Simulation summary

We ran harmonic transition-state theory on RPBE//rev-vdW-DF2 on the reaction Ru(acac)2(CO)2* → Ru(acac)2(CO)* + CO* on Ru(10-15) precovered with 1.2 acac per nm² (1.69 nm² cell, acac: acetylacetonate) (remark: any barrier to entering the layer is left out; may be too fast, as any rise to the separated fragments isn't counted) and found that its log10 of the reactive sticking probability at 300 °C, assuming no blocking by the layer is -23.7.

When AsH3 over chlorinated rutile TiO2(110) bearing Cl at 2.6 nm⁻² in terminal and 2.6 nm⁻² in bridging sites (coverage 0.87 × 10¹⁴ cm⁻², molecular state) is calculated with r²SCAN+rVV10, the slab deformation energy is 0.16 eV, the adsorbate deformation energy is 0.07 eV, the adsorbate-surface interaction energy relative to the deformed fragments is -1.05 eV, the adsorption energy contribution from nonlocal vdW correlation is -0.28 eV, the ΔZPE_ads is 0.07 eV and the highest-frequency harmonic mode of the adsorbate is 2293 cm-1.

When a C atom (in C6H5CoO; bonded to O and Co, and to 2 Cu of the surface) of the adsorbed product of the step CoCp(CO)2 → Co(C5H5)(CO)* + CO* on adsorbate-free Cu (110) facet (adsorption density 0.93 nm⁻²) is calculated with r²SCAN on r²SCAN+rVV10 geometries (remark: the product may have lower forms), the net Bader charge of the carbon atom in the ground state is 0.66 e, the atoms-in-molecules (AIM) charge on C with the core vacancy present and its charge counted is -0.01 e and the extra electrons in the adsorbate's Bader volumes with the core hole relative to the ground state (overestimate of charge transfer) is 0.98.

When an In atom (bonded to 5 O at 2.10 to 2.20 Å) in amorphous In-Ga-O with In:Ga = 1:5 (pristine structure from quench run 4) is calculated with r²SCAN with semicore states (remark: such values missed their lab check, which had only other elements; a learned potential made the glass; the sign means little, as η is near 1), the nuclear quadrupole interaction constant C_Q(¹¹⁵In) is 163 MHz.

We ran B3LYP-D4/C-PCM with 12 explicit outer waters on the [Rh(C5H7O2)(H2O)4]2+ cation in aqueous media (octahedral, singlet, ligand bound by 2 carbonyl O; ligand, in any protonation state: acetylacetonate) and found that its mean Rh–O(carbonyl) bond length is 1.996 Å, its average Rh–Ow bond distance is 2.059 Å, its number of solute–outer water hydrogen bonds with the solute as donor is 8 and its number of solute–outer water hydrogen bonds with the solute as acceptor is 4.

When an adsorbed 5-atom Cu cluster on hydroxylated monoclinic-phase HfO2(-111) carrying 2.3 terminal and 2.3 bridging OH per nm² (most stable configuration found, no reaction with the surface) is calculated with PBEsol (remark: the same calculation in r2SCAN+rVV10 missed its lab check; the flat form isn't level), the energy released per atom when isolated adatoms aggregate into the cluster (positive if exothermic) is 1.23 eV and the energy cost of splitting off one atom as an isolated adatom is 0.99 eV.

We ran RPBE//rev-vdW-DF2 on C2_ad on the RhAl(110) facet terminated by both Al and Rh in the presence of 15.8 preadsorbed aluminum atoms per nm² (simulation cell of 1.01 nm² in the surface plane) (remark: the same calculation in rev-vdW-DF2 missed its lab check on clean surfaces; the surface itself rearranges) and found that its formation energy referenced to gas-phase CH4 and H2 is 4.74 eV and its change in adsorption energy relative to the clean surface (positive = weaker binding) is 0.38 eV.

We ran HSE06 on r²SCAN geometries on Fe_In substitutional defect at a 90° Shockley partial with In core in In1 P1 [No. 216] (Burgers vector 1/6⟨112⟩, line along ⟨110⟩, glide plane (111), core structure: glide set, with the double-period reconstruction, one defect per 16.7 Å of line) (remark: not checked against measurements) and found that its lowest-formation-energy charge state in the dislocation core, EF − EV = 64% of Eg is 1 e, its ground-state charge of the defect in bulk material away from the dislocation, Fermi level 64% of the gap above the valence band edge is -1 e and its Fermi level above the bulk VBM at which the defect in the bulk changes between charge states 0 and -1 is 0.62 eV.

We ran DD-r²SCAN on As on Al's site in wurtzite AlN [P63mc] (net spin 1 μB at charge +1 and 0 μB at charge 0) (remark: one charge is never the lowest (negative U); one vibration describes it poorly; such barriers missed their lab check, and real ones can be far lower) and found that its hole capture barrier Eb (classical, CCD, initial charge state q = 0) is 1.92 eV and its Eb (Marcus), hole capture, q = 0 is 0.64 eV.

When N1 Zr1 [No. 225] (sheared along [1-10] on the (110) plane with hydrostatic pressure held at 4 GPa, remaining stresses relaxed, stress and strain referenced to the hydrostatically compressed crystal) is calculated with r2SCAN (remark: past the first instability in r2SCAN), the minimum phonon frequency over q-points commensurate with a small supercell at a shear strain of 14% (excluding acoustic modes at Γ, imaginary given as negative) is -4.07 THz and the minimum phonon frequency over q-points commensurate with a small supercell at a shear strain of 17.5% (excluding acoustic modes at Γ, imaginary given as negative) is -7.30 THz.

We ran r²SCAN ΔSCF on r²SCAN+rVV10 geometries on a surface W atom (bonded to H and 10 W, and to Si of the adsorbate; level with the adsorbate-free surface's top heavy atom; one of 4 alike) beside intact adsorbed Si2H6 on adsorbate-free W (110) facet (adsorption density 0.88 nm⁻²) (remark: its lab check passed, but had no case like this; partly dissociated, with a bond stretched by over 18%; at best metastable, as a reacted form is lower) and found that its W 4f7/2 binding energy (referenced to the Fermi level, calibrated to one measured line) is 31.06 eV, its ΔEB(W 4f7/2) relative to the substrate line is -0.33 eV, its W 4f7/2 XPS shift due to initial-state effects, measured from the substrate's own peak is -0.23 eV and its ΔBE_final(W 4f7/2) vs. substrate peak is -0.10 eV.

When an O atom (bonded to 3 In; to 3 In and 1 Ga without the defect; 2.27 Å from the defect) at an O vacancy (charge 0; the missing O was bonded to 3 In and 1 Ga; nearest metals Ga at 1.8 Å, In at 2.0 Å, In at 2.0 Å, In at 2.8 Å and In at 3.6 Å) in amorphous In-Ga-O with In:Ga = 1:2 is calculated with LAK on r²SCAN geometries (remark: such values missed their lab check; a learned potential made the glass), the ¹⁷O quadrupolar coupling constant C_Q is 3.14 MHz.

When a polar o-phase (Pca21) ZrO2 (001) film with 6 layers of metal ions and vacuum on both sides (polar c axis, 1 O²⁻ moved from the negative face to the positive face per 1×2 surface supercell of 53 Å²) is calculated with LDA on r²SCAN+rVV10 geometries (remark: not checked against measurements; it may have no barrier to the lower form; only metastable), the surface energy (mean of both faces) is 2.0 J/m², the excess energy over the monoclinic bulk crystal (space group P21/c) is 606.2 meV per cation and the vacuum level offset ΔE_vac (positive polar face minus negative polar face) is -0.52 eV.

When gallium-doped tetragonal Hf0.5Zr0.5O2 (space group P42/nmc) with Ga on 12.5% of its cation sites and compensating vacancies on 3.12% of its O sites (+2% biaxial strain relative to the polar phase's (111) plane, lowest-energy orientation for this phase, one Hf14Zr14Ga4O62 SQS cell) is calculated with HSE06 on r²SCAN+rVV10 geometries (remark: not checked against measurements; the polar phase is strongly distorted; the tetragonal cell is distorted, and is tetragonal only on average), the top of the occupied states relative to that of the polar orthorhombic Pca2_1 film, anion-aligned is -0.03 eV and the conduction-band-minimum shift from the polar Pca21 film's value, anion-aligned is 0.31 eV.

When the reactant complex of the gas-phase protolysis MoO2(NH2)Br + NH3 → MoO2(NH2)2 + HBr (singlet) is calculated with ωB97X-D3(BJ), the r_H–Br (bond formed during the reaction) is 3.01 Å and the H–Br Mayer BO (bond made in the reaction) is 0.00.

When C on O's site next to Zn on Al's site in α-Al2O3 [R-3c] (charge +2, spin 1/2, about C1 symmetry) is calculated with DD-PBE0 on HSE06 geometries, the net unpaired spin on all aluminum atoms combined is 0.07 electrons, the net unpaired spin on all carbon atoms combined is 0.61 electrons, the net unpaired spin on all oxygen atoms combined is 0.27 electrons and the net unpaired spin on all zinc atoms combined is 0.05 electrons.